Calculated properties

According to PET-MAD-S 1.6 (machine-learned potential), M'-yttrium tantalate ([010]–[100] shear strain: +4.5%) has an E_strained − E_unstrained of 5.662 meV per atom and a shearing stress of 3.246 GPa.
At the r²SCAN level, Rh5Mg (R32, no. 155) (+1.2% (0001) biaxial strain) shows an atomic volume of 14.2 A^3/atom.